Compound	Space group	Case	Method	Remark	Result
amorphous oxide of In and Zn in the atomic ratio 1:3	-	O atom (of a hydroxyl; neighbours Zn at 1.99 Å (which has 4 O), Zn at 2.01 Å (4 O), Zn at 2.02 Å (4 O); H at 0.995 Å; 1.0 Å from the defect) at interstitial H (charge +1; as a hydroxyl; nearest metals Zn at 2.5 Å, Zn at 2.5 Å, Zn at 2.5 Å, Zn at 2.6 Å and Zn at 2.7 Å)	r2SCAN with a full core hole	such values missed their lab check; a learned potential made the glass	chemical shift of the O K absorption edge onset vs. the same atom with the defect absent 1.94 eV; O K-edge absorption centroid shift relative to the same atom without the defect 1.25 eV
amorphous Si3N4 with surface densities of 4.3 NH2 and 4.3 NH per nm²	-	reaction [C2H2N3]* + MoCl5 → Cl* + [C2H2N3]MoCl4 at a full inhibitor layer of 1,2,4-triazole (bound by triazole + NH2* → C2H2N3* + NH3; 3.4 per nm²), less one molecule per cell,, 1.16 nm² supercell	optB88-vdW//r2SCAN+rVV10	not checked against measurements; its edge-sharing tetrahedra may be unusually reactive; one patch of a glass that a learned potential made; the slab has a lower form	transition-state energy referenced to the reactants at infinite separation 0.23 eV; activation barrier from the adsorbed state 1.89 eV; ΔE, separated reactants → adsorbed products -0.63 eV; ΔE, separated reactants → separated products 0.30 eV
missing O atom near the interface of amorphous Al2O3 with amorphous SiO2	-	a-Al2O3, 2.1 Å from interface 2, 3-Al-bonded site, E_F at a-Al2O3 VBM, chemical potential from the O2 molecule	HISS	one site in one model; includes a wider rearrangement of the stack; not checked against measurements	formation energy of the +1 charge state 2.68 eV
In-Ga-Zn oxide (amorphous, 1:1:2 metal atomic ratio)	-	Zn atom (neighbours O at 1.85, 1.90 and 1.92 Å; nearest metal Zn at 2.72 Å; 1.73 Å from the defect) at an O vacancy (charge +2; the missing O was bonded to 2 In and 2 Zn; nearest metals Zn at 1.7 Å, In at 2.6 Å, Ga at 3.0 Å, Zn at 3.1 Å and Zn at 3.2 Å)	LAK on r2SCAN geometries	such values missed their lab check; a learned potential made the glass; includes a lasting rearrangement of the glass	⁶⁷Zn quadrupole coupling constant (C_Q) 58.9 MHz; quadrupolar asymmetry parameter η_Q 0.23
Si(110), with one H on each top Si atom, after adsorbing 6.4 H per nm²	-	1.25 nm² cell	rev-vdW-DF2//r2SCAN+rVV10	a rebuilt layer, which a real surface needn't reach; r2SCAN+rVV10 missed its lab check on level shifts	modification-induced vacuum level shift, measured against the potential deep inside the slab 0.03 eV
gaseous MoH2Cl⁻	-	quintet, anion of: chlorodihydridomolybdenum	ωB97X-D3(BJ)	-	q_Hirshfeld(Mo) -0.01 e; per-atom H Hirshfeld charge -0.25 e; q_Hirshfeld(Cl) -0.49 e; Hirshfeld N_α − N_β for the Mo atom 3.80; Hirshfeld ρ_s per H atom 0.04; Hirshfeld N_α − N_β for the Cl atom 0.11
In-Ga-Zn oxide (amorphous, 3:1:2 metal atomic ratio)	-	O atom (bonded to 4 In; 3.64 Å from the defect) at interstitial H (charge +1; as a hydroxyl; nearest metals In at 2.4 Å, In at 2.6 Å, In at 2.8 Å, In at 2.9 Å and In at 3.4 Å)	LAK on r2SCAN geometries	such values missed their lab check; a learned potential made the glass	C_Q (e²qQ/h) of ¹⁷O -2.32 MHz
amorphous oxide of Ga and Zn in the atomic ratio 1:5	-	Zn atom (bonded to 4 O; 2.66 Å from the defect) at interstitial H (charge -1; as a hydroxyl; nearest metals Zn at 2.2 Å, Ga at 2.3 Å, Zn at 2.5 Å, Zn at 2.6 Å and Zn at 2.7 Å)	HSE06 on r2SCAN geometries	such values missed their lab check; a learned potential made the glass; metals trap two of the electrons, and in HSE06 such forms are almost never as stable as charge +1; includes a lasting rearrangement of the glass	⁶⁷Zn quadrupole coupling constant (C_Q) -24.4 MHz
gaseous AuCl(C2H4)	-	name: chloro(ethylene)gold	ωB97M-V without VV10//ωB97X-D3(BJ)	not checked against measurements	average static electronic dipole polarizability 10.7 Å^3
shorted metal-ferroelectric-metal structure of Pca2_1 Hf0.5Zr0.5O2(001) with Ag(111) as top and bottom electrodes	-	8-cation-layer ordered-alloy film, fcc Ag coherently strained to it, single domain, atomically abrupt interfaces, cubic fluorite as the polarization reference, P pointing from layer 1 to the last layer	r2SCAN+rVV10	not checked against measurements	DOS at the Fermi level in cation layer 7 0.0043 per eV per cation; DOS at the Fermi level in cation layer 8 0.081 per eV per cation
cycloocta-1,5-diene adlayer on Rh(111)	-	1.01 nm² cell, cod: 1,5-cyclooctadiene	r2SCAN+rVV10//rev-vdW-DF2	not checked against measurements; at best metastable in rev-vdW-DF2; a forced packing, past saturation; the slab's lower magnetic state isn't used	mean adsorption energy per adsorbate at 5.0 per nm² (negative values mean binding) 0.84 eV
bare C54-TiSi2(001)	-	reaction HfCp2Me2 → C12H15Hf* + H* (by C-H scission; HfCp2Me2 = bis(cyclopentadienyl)dimethylhafnium), 1.57 nm² cell	RPBE//r2SCAN+rVV10	r2SCAN+rVV10 missed its lab check on barriers; the slab has a lower form	transition-state energy referenced to the reactants at infinite separation 1.42 eV; largest local barrier along the path, from an on-path minimum 0.83 eV
amorphous oxide of Ga and Zn in the atomic ratio 1:1	-	O atom (bonded to 2 Ga and 1 Zn; 2.28 Å from the defect) at interstitial H (charge +1; as a hydroxyl; nearest metals Ga at 2.4 Å, Ga at 2.4 Å, Ga at 2.9 Å, Ga at 3.1 Å and Ga at 3.7 Å)	r²SCAN	not checked against measurements; a learned potential made the glass; without the cell's charged background, about 0.2 eV higher per unit of positive charge; with the core hole its sign may differ	initial-state O 1s core-level shift (CLS) from the mean O binding energy in the defect-free film 0.12 eV; initial-state ΔBE(O 1s) vs. the same atom without the defect 0.11 eV
aluminum antimonide	F-43m, No. 216	hexagonal stacking band of 4 layers on (111), two interfaces together, periodic repeat of 57 Å	TASK on r2SCAN geometries	not checked against measurements	calculated bandgap of the fault-free crystal 2.155 eV
amorphous oxide of In and Ga in the atomic ratio 3:1	-	O atom (bonded to 3 In at 2.07 to 2.15 Å), defect-free, melt-quenched sample 4	HSE06 on r2SCAN geometries	such values missed their lab check; a learned potential made the glass	C_Q (e²qQ/h) of ¹⁷O 5.24 MHz
β-Ga2O3 (C2/m) containing F_O defects at 9.5×10²⁰ cm⁻³ (1.67% of all O sites)	-	neutral dopants periodically arranged on C_s sites adjoining 3 Ga (including 1 tetrahedral), undoped lattice constants from r2SCAN, SOC omitted	HSE06 on r2SCAN geometries	not checked against measurements; another form is close in energy, and other methods may prefer it	band velocity at the Fermi surface normalized to the undoped band's (corrected for the dopant array's band folding) 1.02; Bloch character of the unfolded band at the Fermi energy 98 %; proportion of the band's wavefunction weight on F sites at E = E_F 0.7 %; Fermi-surface band character from the original atom on the dopant site, before substitution 0.9 %
α-quartz SiO2	P3221	Cu on Si's site, net spin 4 μB at charge +1 and 3 μB at charge 0	HSE06	the same atoms are lower as another defect; the carrier changes its orbital on the way; a real capture probably passes through an excited state; from an extrapolated curve; such barriers missed their lab check, and real ones can be far lower	hole capture barrier E_b (classical, CCD, initial charge state q = 0) 0.06 eV
neutral Co atom interacting with a neutral Br atom in vacuum	-	lowest state found, repulsive part of V(R), classical collision of moving Br with stationary Co, lab-frame projectile energy	scalar-relativistic r2SCAN	not checked against measurements	nuclear stopping cross-section S_n(E) at E = 236 eV 422 eV Å²; nuclear stopping cross-section S_n(E) at E = 707 eV 805 eV Å²; nuclear stopping cross-section S_n(E) at E = 2356 eV 1470 eV Å²; nuclear stopping cross-section S_n(E) at E = 7068 eV 2240 eV Å²
decomposition of surface-bound CN to atomic C and N on the aluminum-terminated (100) facet of RuAl	-	-	harmonic transition-state theory on optB88-vdW//rev-vdW-DF2	the same calculation in rev-vdW-DF2 missed its lab check on barriers	log₁₀ of the forward rate constant k_f (s⁻¹) at 200 °C -10.1; log₁₀ of the forward rate constant k_f (s⁻¹) at 300 °C -6.4; log₁₀ of the forward rate constant k_f (s⁻¹) at 400 °C -3.8; log10(k_rev/s⁻¹) at 300 °C, per site at unit coverages 1.5
polar orthorhombic (Pca21) HfO2 with Ca on 3.12% of the cation sites and compensating vacancies on 1.56% of the O sites	-	(001) film at -1% biaxial strain, one quasi-random Hf31CaO63 cell, uniform polarization reversal with oxygen crossing the cation planes, through Pbcm	PBEsol	not checked against measurements	energy barrier for polarization reversal 160.0 meV per formula unit; energy of the polarization-reversed state with respect to the starting state, for a fixed dopant arrangement -0.1 meV per formula unit; ½ΔP on switching, c-axis component 65.8 μC/cm²
F atom loss from gaseous BiF2 to form BiF	-	-	CCSD(T)//ωB97X-D3(BJ)	not checked against measurements	bond dissociation energy at 0 K 3.79 eV
iPrOH adsorbed on TiN(111), with a full layer of O in the places of the next N	-	intact molecule, surface coverage 1.08 nm^-2	r2SCAN+rVV10	an idealized termination; a bond of the surface opens	shortest bond from adsorbate O to surface Ti 2.05 Å; largest Δr(C–O) upon adsorption 0.057 Å
freestanding HfO2 membrane with (-111) faces and 6 cation layers, derived from the monoclinic P21/c polymorph	-	clean surfaces, 2 Dy substituting for Hf and 1 O vacancy per 44 Å² cell, dopants in the subsurface (second) cation layer	one-shot HSE06 on r2SCAN+rVV10 orbitals and geometries	the same calculation in r2SCAN+rVV10 missed its lab check	segregation energy from the film's middle (negative if favorable) -0.314 eV per Dy
anatase TiO2/GeO2 (001) superlattice	-	3 and 1 cation planes in turn, stress-free, space group P-4m2, the ideal anatase cell's axes a ≤ b, single domain at 0 K and fixed strain	LDA	the same calculation in r2SCAN+rVV10 missed its lab check	finite-field dielectric constant along the stacking direction between ±1 MV/cm 17.4; induced polarization P_ind (1 MV/cm, E ⊥ layers) 1.45 μC/cm²; volumetric energy density on charging to 1 MV cm⁻¹ perpendicular to the layer planes 0.73 J/cm³